crystal, symmetry, functional, volume [Å³ per atom]
B2 PtAl, Pm-3m, PET-MAD-S 1.6 (machine-learned potential), 14.5